Computed values

vdW-DF2 predicts that a neutral C interstitial in YRhNiB2C in I-4m2 (30-atom cell) has a DOS within ~0.4 eV of E_F of 0.290 states/eV per atom.
r2SCAN gives a (010)-oriented surface of NbWPd2Si2 in No. 11 (5.5 Å thick) a calculated E_gap of 0.00 eV.
PET-MAD-S 1.6 (machine-learned potential) gives zinc substituting for gold (Zn_Au) in Sc4Ir2Au in No. 166 (1 in every 4 substituted) an energy of substitution of 0.57 eV.
PBEsol predicts that a (10-10)-oriented surface of Ba2Mg6Sn3 in No. 189 (22.7 Å thick) has a DOS within ~0.2 eV of E_F of 0.375 states/eV per atom.
PET-OMat-S (machine-learned potential) predicts that Ni9Pb2Ge in No. 164 has a VRH shear modulus G of 59.76 GPa, an isotropic Young's modulus in the Voigt–Reuss–Hill (VRH) scheme of 158.8 GPa, a highest phonon frequency at q = 0 for the cell used in the calculation of 255.8 cm^-1, a formation energy referenced to the Pm-3m phases of Ni3Ge and Ni3Pb of 22.76 meV per atom, a ν_H of 0.328 and an isotropic aggregate V_P of 4.648 km/s.
r2SCAN gives a neutral gallium-on-silver antisite defect (Ga_Ag) (site 2 of 2) in Ag6ZnGa5 in No. 12 (36-atom supercell, elemental reference states) a formation energy of 0.24 eV.
PBEsol predicts that a neutral cobalt-on-gold antisite defect (Co_Au) in ZrCo4Au in No. 216 (24-atom supercell, elemental reference states) has a formation energy of 0.70 eV.
PBEsol gives iodine substituting for selenium (I_Se) (2-fold site) in a sheet of SbGaSe2Te (1 in every 8 substituted) (remark: doubtful) an E_vac − E_F of 5.00 eV.
LDA gives MgGa6Al in No. 123 a DOS within ~0.4 eV of E_F of 0.370 states/eV per atom.
PET-OMat-S (machine-learned potential) predicts that Ta5Mo4 in No. 139 has an elastic constant C44 of 59.55 GPa, a ν_H of 0.357, an isotropic aggregate V_P of 4.713 km/s, an isotropic aggregate V_S of 2.225 km/s and a Θ_D (elastic) of 289.7 K.
MEAM (force field) gives CoNi3 in R-3m a mean atomic volume of 11.0 Å³/atom.
PBEsol predicts that NaInSi2O6 clinopyroxene has a calculated E_gap of 3.67 eV.